DFT results

Task: estimate the r2SCAN result for a N_i-Al_Ga pair in wurtzite GaN (charge -1, C1 symmetry, local vibrational mode: the highest of 8).
Answer: harmonic vibrational frequency 1071 cm⁻¹, localised-mode wavenumber in the harmonic approximation for ¹⁵N rather than ¹⁴N on the defect's N site 1047 cm⁻¹ and harmonic vibrational wavenumber after ¹⁴N → ¹⁵N isotopic substitution of one N atom 1.49 Å from the defect's N 1062 cm⁻¹

Q: What does r2SCAN give for H_O (one H on an O site) in amorphous In-Ga-Zn oxide with In:Ga:Zn = 10:1:1 (q = +1, d(H–In) = 1.83 Å, 1.94 Å, d_min(H···O) = 2.66 Å) (remark: a learned potential made the glass; this method's wavenumbers just missed their lab check)?
A: The top harmonic frequency among the H vibrations is 1609 cm⁻¹ and the Bader charge of the hydrogen atom is -0.44 e.

Q: What does B3LYP-D4/C-PCM with no outer waters give for the [Si(C4H4O6)(OH)3]⁻ anion in water (trigonal bipyramidal, singlet, ligand bound by 1 alcohol O and 1 carboxyl O, protonated at alcohol O and carboxyl O; ligand, in any protonation state: L-tartrate)?
A: The highest vibrational wavenumber in the harmonic approximation is 3834 cm⁻¹.

Q: What does r²SCAN-D4//ωB97X-D3(BJ) give for MoO2Br2 + BCl3 → MoO2BrCl + BBrCl2 (gas-phase ligand exchange) (remark: not checked against measurements)?
A: The reaction enthalpy ΔH_r (298 K) is 15.6 kJ/mol.

Q: What does RPBE//r²SCAN+rVV10 give for the reaction AsH2C(CH3)3(g) → AsHC(CH3)3* + H* (dissociative adsorption) at facing atoms of two dimer rows (bare Si and bare Si) on bare (001) face of silicon in its (2×1) phase (2.36 nm² supercell) (remark: not checked against measurements)?
A: The E(pre-reaction complex) − E(surface) − E(gas-phase reactant) is -0.57 eV.

Task: estimate the B3LYP-D4/C-PCM result for the first intermediate in the aqueous cleavage of the Si-O bond of Si(OSi(OH)3)(OH)2-OSi(OH)3 (a cluster model of SiO2) by HF (3 further explicit waters, etchant at 1 mol/L, associative path; at this point: adduct).
Answer: Si–O distance to the leaving group 1.735 Å, Si–F distance to the incoming group 1.730 Å and angle of the new bond relative to the bond to the leaving group 174 degrees

Q: What does r²SCAN on HSE06 geometries give for a v_Si-Zr_Si pair in α-quartz SiO2 (space group P3221, No. 154) (charge -1, spin 1/2, about C1 symmetry, nucleus: O with 2 Si at 1.61 to 1.62 Å, 2.72 Å from the atom with the most spin)?
A: The quadrupolar coupling constant χ of oxygen-17 is -5.43 MHz and the local spin population from Voronoi analysis is 0.012 electrons.

Q: What does transition-state theory on rev-vdW-DF2//r²SCAN+rVV10 give for the reaction RuCpEt(CO)2 → Ru(C5H5)Et(CO)* + CO (RuCpEt(CO)2 = dicarbonyl(cyclopentadienyl)(ethyl)ruthenium) on hydroxylated m-ZrO2(-111), bridging OH coverage 4.5 nm⁻² (cell footprint 1.33 nm², gas pressure set to 10 Pa) (remark: this method missed its lab check on sticking probabilities; with estimated vibrations)?
A: The log10[k(250 °C)/s⁻¹] for the adsorbed precursor state reacting is -4.3.

Q: What does HSE06-D3(BJ)//r²SCAN+rVV10 give for the reaction O-H* + MoO2Cl2 → O-MoO2Cl* + HCl at a full inhibitor layer of butylphosphonic acid (bound by BuPO3H2 + OH* → PC4H10O3* + H2O; 3.4 per nm²) on a-TiO2 with a surface OH coverage of 4.1 per nm² (1.46 nm² supercell) (remark: not checked against measurements; a higher saddle may lie on the way; an unconfirmed saddle; one patch of a glass that a learned potential made)?
A: The energy of the transition state with respect to the separated reactants is 2.10 eV, the activation barrier from the adsorbed state is 2.85 eV and the inhibitor-induced shift in transition-state energy (inhibited minus uninhibited surface, each at its best site) is 3.16 eV.

Q: What does rev-vdW-DF2 give for Ga in place of one Al atom 4.1 Å below the Al/Co-terminated CoAl(110) surface (remark: this method missed its lab check on pure metals)?
A: The substitution energy of Ga for Al (Ga referenced to gas-phase GaH3 minus 3/2 H2, Al to solid Al) is -0.85 eV.

Task: estimate the r²SCAN on r²SCAN+rVV10 geometries result for a C atom (in C2H5S; bonded to 3 H and C) of reacted EtSH (split into C2H5S (on Hf) and H (on O)) on clean (-111)-oriented monoclinic HfO2 surface (coverage = 0.76/nm2) (remark: other products may be lower).
Answer: Bader atomic charge q(C) in the electronic ground state 0.06 e, Bader charge on core-ionised C, counting the hole's positive charge -1.09 e and gain in QTAIM electron population of the adsorbate due to the core hole (exaggerates the charge transfer) 0.16

Task: estimate the r²SCAN+rVV10 result for PH3 on 2×1-reconstructed Si0.5Ge0.5(100) with both atoms of each dimer capped by one H (molecular adsorbate, areal density 0.82 nm⁻²) (remark: one random arrangement of the alloy).
Answer: E_def(surface) 0.01 eV, adsorbate preparation energy 0.00 eV, ΔE_int of the deformed adsorbate and slab -0.24 eV, E_ads,nl (nonlocal dispersion part of the adsorption energy) -0.15 eV, zero-point energy change upon adsorption (ΔZPE) 0.04 eV and ω_max of the adsorbate (harmonic) 2406 cm⁻¹

Task: estimate the r²SCAN + one-dimensional multiphonon theory with HSE06 coupling result for a Pt_Ga center in InGaZnO4 (indium gallium zinc oxide) (space group P2/m, No. 10) (cation-ordered cell, M = 1 μB at charge +2, M = 0 μB at charge +1) (remark: one charge would lose its carrier to a band; such values missed their lab check badly, and real capture can be far faster).
Answer: direct non-radiative multiphonon capture cross-section for holes at room temperature, defect initially in charge state +1 8.8e-24 cm²

Task: estimate the rev-vdW-DF2 result for the reaction Me-amd* + H2O2* → HMe-amd* + OOH* on Ni(111) (HMe-amd: N,N'-dimethylacetamidine, Me-amd: N,N'-dimethylacetamidinate) (remark: this method missed its lab check; a reactant or product has no intact minimum).
Answer: ΔE‡ from the separately adsorbed reactants 0.07 eV

Task: estimate the optB88-vdW//rev-vdW-DF2 result for CH3NH2_ads → CH3NH_ads + H_ads on aluminum-terminated theta-phase CuAl2(001) (remark: not checked against measurements).
Answer: reaction energy relative to isolated adsorbed species, without coadsorbate interactions -0.36 eV

Task: estimate the rev-vdW-DF2 result for CHCHCC adsorbed on Mo(111) (remark: this method missed its lab check).
Answer: E_f (vs. CH4(g), H2(g)) 3.20 eV

Task: estimate the r2SCAN result for the 36 In atoms in amorphous multicomponent oxide with In, Ga and Zn cations in a mole ratio of 2:1:1 (defect-free, melt-quenched sample 2) (remark: not checked against measurements; a learned potential made the glass).
Answer: width (standard deviation) of the distribution of initial-state 1s shifts over indium atoms 0.31 eV, minimum minus mean In 1s binding energy in the initial-state approximation -0.59 eV and largest positive deviation of the initial-state In 1s core-electron binding energy (CEBE) from its mean over the atoms 0.67 eV

Q: What does r2SCAN give for the intrinsic stacking fault on (111) in GaAs (space group F-43m) (repeated every 46 Å) (remark: not checked against measurements; a shift away from the gap comes only from the repetition)?
A: The calculated BGN is 0.012 eV, the valence band edge shift with respect to the perfect crystal is 0.023 eV and the ΔE_c relative to the perfect crystal (positive = higher in energy) is 0.011 eV.

Task: estimate the r²SCAN + defect scattering theory result for off-center Cl on Nb's site in NbSi2 (niobium silicide) (space group P6222, No. 180) (remark: not checked against measurements).
Answer: direction-averaged residual resistivity per atomic percent in the dilute limit 70.6 μΩ cm per at.%, specific residual resistivity along the a axis (dilute limit) 87.4 μΩ cm per at.% and residual resistivity increase per at.% of defects along [001], dilute limit 36.9 μΩ cm per at.%

Q: What does r2SCAN give for a Hf_Sn center in rutile SnO2 (charge state 0) (remark: such values missed their lab check)?
A: The initial-state O 1s core-level binding-energy shift relative to the perfect crystal, averaged over 6 atoms 2.1 Å from the defect center is -0.19 eV, the initial-state O 1s core-level binding-energy shift relative to the perfect crystal, averaged over 4 atoms 3.6 Å from the defect center is -0.01 eV and the initial-state O 1s core-level binding-energy shift relative to the perfect crystal, averaged over 2 atoms 4.7 Å from the defect center is -0.02 eV.

Task: estimate the r²SCAN+rVV10//rev-vdW-DF2 result for direct CO dissociation (CO* → C* + O*) on O-covered Rh(211) with 7.5 O adatoms per nm² before reaction (surface cell area 1.07 nm²) (remark: the same calculation in rev-vdW-DF2 missed its lab check on clean surfaces' barriers; the layer rearranges into a higher form than its reference, and a lower one may exist; the barrier may be too low, as DFT didn't follow the whole path; the slab's lower magnetic state isn't used).
Answer: activation energy from the adsorbed reactant 2.80 eV, reverse activation barrier from the separately adsorbed products 1.42 eV, energy of the activated complex relative to the reactant in the gas phase 0.93 eV and transition-state energy relative to that on the clean surface, both referenced to the gas phase 1.63 eV

Q: What does RPBE//r²SCAN+rVV10 give for the reaction Ru(dmpd)2 → C14H21Ru* + H* (by C-H scission; Ru(dmpd)2 = bis(2,4-dimethylpentadienyl)ruthenium) on bare Ru(0001) slab (1.01 nm² supercell) (remark: r2SCAN+rVV10 missed its lab check on barriers; crowded by its periodic images; the adsorbed molecule has a nearly broken bond)?
A: The activation barrier from the adsorbed state is 0.08 eV.

Q: What does r²SCAN+rVV10//rev-vdW-DF2 give for Ta(HBr)(NH)Br2 adsorbed on N-terminated ε-TaN(10-11) (remark: the same calculation in rev-vdW-DF2 missed its lab check; some starts fell apart, so it may be short-lived)?
A: The ΔE_form (ref. Ta(s), HBr(g), NH3(g), H2(g)) is -6.55 eV.

Task: estimate the transition-state theory on ωB97M-V//r²SCAN+rVV10 result for (1-ethyl-1,4-cyclohexadiene)(ethylbenzene)ruthenium adsorbed on a-Al2O3 with a surface OH coverage of 7.2 per nm² (cell footprint 1.11 nm², gas pressure set to 10 Pa) (remark: not checked against measurements; one patch of a glass that a learned potential made; the slab has a lower form).
Answer: log10 of the equilibrium site occupancy (fraction of sites) by the intact molecule at 250 °C, neglecting reactions -2.7